Calculated properties

## intermediate in the aqueous oxidation of the Ge-Ge bond of Ge(OGeH3)3-GeH3 (a cluster model of germanium under its native oxide) by peracetic acid, 3 further explicit waters, etchant at 1 mol/L, multistep oxidation; at this point: adduct
ωB97M-V/SMD//B3LYP-D4 results
Ge-Ge Wiberg bond order (bond to the leaving group): 0.89
intrinsic atomic orbital (IAO) charge on the Ge center: 1.28 e
leaving Ge atom charge (IAO): 0.28 e